DFT results

At the one-shot HSE06 on r2SCAN+rVV10 orbitals and geometries level, a T-phase (P42/nmc) ZrO₂ (101) film with 6 layers of metal ions and vacuum on both sides (indexed on a 3.6 × 3.6 × 5.2 Å cell, with 2 H2O taken up on each face, doped with 1 Al for Zr and 1 interstitial H per 45 Å² cell, dopants in the second cation layer) (remark: the same calculation in r2SCAN+rVV10 missed its lab check; the doped film is only metastable with the dopants in the middle) shows a segregation energy relative to the film center (negative = favorable) of -0.581 eV per Al.